When the BiAs3Se6 (010) surface (P2_1/m) (5.7 Å thick) is calculated with PBEsol, the electron affinity is 4.72 eV. We ran HSE06 on the PtGeSb (010) surface (P2_1/c) (6.4 Å thick) and found that its electron affinity is 4.34 eV. We ran r²SCAN+rVV10 on the Cd3Zn2S2Te3 (100) surface (Imm2) (8.6 Å thick) and found that its electron affinity is 3.88 eV. We ran r²SCAN+D3(BJ) on the LiTiSi2O6 (110) surface (C2/c) (12.6 Å thick) and found that its electron affinity is 3.69 eV. When the (110) surface of Mg2C (Fm-3m) (7.7 Å film) is calculated with PBEsol+D3(BJ), the electron affinity is 3.65 eV. When a freestanding sheet of Tl2O (R-3m) (4-layer-thick film) is calculated with rev-vdW-DF2, the electron affinity is 4.04 eV. We ran SCAN+rVV10 on the BiAsS3 (001) surface (Pnma) (19.5 Å thick) and found that its electron affinity is 4.69 eV. We ran HISS+SOC on the Fr2NiCl6 (110) surface (Fm-3m) (3.6 Å thick) and found that its electron affinity is 5.10 eV. We ran PBEsol on the Sr2MnTeO6 (100) surface (I4/m) (5.6 Å thick) (remark: not the ground state) and found that its electron affinity is 4.02 eV. When a freestanding sheet of PtS2 (R-3m) (3-layer-thick film) is calculated with SCAN, the electron affinity is 4.66 eV. We ran LDA on the (001) surface of SrY2F8 (C2) (15.4 Å film) and found that its electron affinity is 1.98 eV. We ran HISS on the Ag2HgSiSeTe3 (010) surface (Cm) (8.8 Å thick) and found that its electron affinity is 3.93 eV. We ran PBEsol on the CdSnHg2Se4 (110) surface (Pmn2_1) (11.4 Å thick) and found that its electron affinity is 3.88 eV. When the (100) surface of FrNa2Bi (Pmmn) (8.2 Å film) is calculated with HSE06 (remark: doubtful: this k-mesh is coarse for a metal), the electron affinity is 3.06 eV. We ran HSE06 on the Cs2GeI4 (100) surface (I4/mmm) (11.6 Å thick) and found that its electron affinity is 3.45 eV. We ran HISS+SOC on the YS2 (010) surface (C2/m) (8.5 Å thick) and found that its electron affinity is 2.59 eV. We ran LDA on the CaBi2O4 (010) surface (Fdd2) (14.9 Å thick) and found that its electron affinity is 3.17 eV. We ran PBEsol on the KTlCu2Cl4 (010) surface (I222) (7.4 Å thick) (remark: doubtful: the cells may differ in a second way, such as a distortion that only some of them made, so their differences needn't come from the stated change) and found that its electron affinity is 3.37 eV. We ran PBEsol on the K3BP2 (110) surface (C2/c) (6.2 Å thick) and found that its electron affinity is 1.53 eV. We ran EV93 on the (100) surface of Cd3Zn2S5 (C2) (17.9 Å film) and found that its electron affinity is 4.20 eV. When the BeCd2SeTe2 (100) surface (I-4m2) (10.6 Å thick) is calculated with PBEsol, the electron affinity is 3.84 eV. When the (110) surface of Tl2Pd3Se4 (Fmmm) (10.8 Å film) is calculated with HSEsol, the electron affinity is 4.68 eV. When the (001) surface of BaAg2HfSe4 (I222) (12.7 Å film) is calculated with r2SCAN, the electron affinity is 3.66 eV. When the Mg2Pb3S3Se2 (11-20) surface (R3m) (4.0 Å thick) is calculated with HISS+SOC, the electron affinity is 3.02 eV. We ran PBEsol on the (010) surface of Na4LiI5 (Immm) (12.7 Å film) and found that its electron affinity is 2.16 eV. We ran HSE06 on the Bi2AsS2 (010) surface (C2/m) (6.1 Å thick) and found that its electron affinity is 4.30 eV. When the (010) surface of CaLaAgTe3 (P21/m) (10.8 Å film) is calculated with TASK, the electron affinity is 3.23 eV. When a film, in (0001) orientation, of Mg3Bi2 (approximately 14 Å thick, with Sb on the outermost Bi sites) is calculated with HSE06, the electron affinity is 4.90 eV. We ran optB88-vdW on a freestanding sheet of Ge2STe (Pmc2_1) (2-layer-thick film) (remark: doubtful) and found that its electron affinity is 3.61 eV. We ran mBEEF on the Bi2Se3 (100) surface (P2_1/m) (7.2 Å thick) and found that its electron affinity is 4.57 eV. When the half-Heusler LiZnAs (110) surface (F-43m) (4.2 Å thick) is calculated with r²SCAN+D3(BJ), the electron affinity is 2.44 eV. We ran PBEsol on a freestanding sheet of Ge2Si10H3 (outermost H replaced by Cl) and found that its electron affinity is 5.10 eV.